DFT results

1. HfCuGe [Pnma, #62], (001)-oriented surface: the study of adsorption in HSE06+D4 (starting from r2SCAN's structures) HSE06-D4 Ead of O -2.49 eV
2. Sc2OsPb [Fm-3m], (110) surface: the study of adsorption in HSE06+D4 (starting from r2SCAN's structures) HSE06-D4 Ead of O -2.644 eV
3. D8m pentatungsten trisilicide, (101)-oriented surface: the study of adsorption in HSE06+D4 (starting from r2SCAN's structures) HSE06-D4 Ead of O -1.34 eV
4. Zr4AlN2 [Cmcm], (130) surface: the study of adsorption in HSE06+D4 (starting from r2SCAN's structures) HSE06-D4 Ead of O -3.06 eV
5. SrZn2P2 [P-3m1, #164], (11-20)-oriented surface: the study of adsorption in HSE06+D4 (starting from r2SCAN's structures) HSE06-D4 Ead of O 0.16 eV, HSE06-D4 Ead of S -0.99 eV, E_ads(O) − E_ads(S) (HSE06+D4) 1.153 eV
6. ordered Mg0.2Zn0.8Te [P3m1, #156], (11-20)-oriented surface: the study of adsorption in HSE06+D4 (starting from r2SCAN+rVV10's structures) HSE06-D4 Ead of O 0.94 eV, HSE06-D4 Ead of S 0.27 eV, E_ads(O) − E_ads(S) (HSE06+D4) 0.669 eV
7. Nb3As [Pm-3n, #223], (211)-oriented surface: the study of adsorption in HSE06+D4 (starting from r2SCAN's structures) HSE06-D4 Ead of O -2.669 eV
8. Sc5Ge2Sb2 [Cmce], (100) surface: the study of adsorption in HSE06+D4 (starting from r2SCAN's structures) HSE06-D4 Ead of O -2.60 eV